Simulation summary

Compound; Symmetry; Theory; Electron work function [eV]
(0001) O2ScSn surface; No. 166; r²SCAN+rVV10; 3.07